Calculated properties

Compound; Space group; System; Theory; Remark; Result
intermetallic CaZnIn₅; P4/mmm, tetragonal; Hf(Ca) center, 1 in every 4 substituted; optPBE-vdW; doubtful: it includes the strain energy of another functional's geometry; substitution energy 1.81 eV
HfZr2B6; P6/mmm; Ta substituting for Zr, 1 in 12; r2SCAN+D3(BJ)-ATM; -; substitution energy 0.99 eV
Hf7C3; R-3m; Zr substituting for Hf (site 4 of 4), 1 in 28; r2SCAN; -; "a 3.255 Å; c 55.06 Å; average of the 3 shortest interatomic distances from the doping site 2.309 Å; lattice volume change on a per-atom basis 0.185 %"
Hf₃Zr₃AuSb₂ (hafnium zirconium gold antimonide); P31m, trigonal; Pb(Sb) center, 1 in every 6 substituted; PBEsol; -; substitution energy 1.35 eV
intermetallic TaPd₂; Immm, orthorhombic; (100) surface, film thickness 5.7 Å; r2SCAN+SOC; -; WF 4.38 eV
SrCo2Al9; P6/mmm; Au substituting for Co, 1 in 4; r2SCAN; -; average DOS within approximately ±0.4 eV of the Fermi level 0.250 states/eV per atom
platinum dibismuthide; P3̄m1, trigonal; Oᵢ (q = 0) center, 27-atom supercell, Bi-rich conditions; PBEsol; -; formation enthalpy -0.67 eV
intermetallic Nb₆Mo; C2/m, monoclinic; (100) surface, film thickness 10.2 Å; PBEsol; -; γ_surf 2.62 J m⁻²
VNi₂Ge (vanadium nickel germanide); -; (010)-oriented film, about 8 Å thick, orientation given in the ordered crystal's axes, with platinum in place of the outermost nickel; HSE06; -; WF 4.84 eV
Cs3K2LiBi2; R-3m; -; MACE-MPA-0 (machine-learned potential); -; average volume per atom 44.4 Å^3/atom
ordered Sn₀.₇₅Ge₀.₂₅O₂; Immm, orthorhombic; Liᵢ (q = 0) center, 24-atom cell, μi = μi(pure element); PBEsol; -; formation enthalpy -0.85 eV
intermetallic Cr₂Co; I4/mmm, tetragonal; V(Cr) (q = 0) center, 27-atom supercell, Co-rich conditions; SevenNet-0 (machine-learned potential); -; formation enthalpy 1.13 eV
Zn₇Se₂Te₅; Cm, monoclinic; Bi(Te) center (site 1 of 5), 1 in every 15 substituted; r2SCAN-L; -; "theoretical max. energy gap near EF 0.530 eV; theoretical energy separation between the highest filled and lowest empty states 0.000 eV"
TlCrVI₆ (thallium chromium vanadium iodide); P312, trigonal; (112̄0) surface, film thickness 3.5 Å; HISS; doubtful: a label or description may not fit the structure that was computed; E_vac − E_CBM 3.89 eV
Sc3In2AlN6; Pmm2; neutral In vacancy (site 1 of 2), 48-atom cell, from the pure elements; BEEF-vdW; doubtful: it includes the strain energy of another functional's geometry; formation enthalpy 3.63 eV
tetragonal barium titanate; P4mm, tetragonal; Sr(Ba) center, Sr doping level: 25%; HSE06; -; "a 3.936 Å; c 4.079 Å; average of the 12 shortest interatomic distances from the doping site 2.804 Å; lattice volume change on a per-atom basis -2.049 %"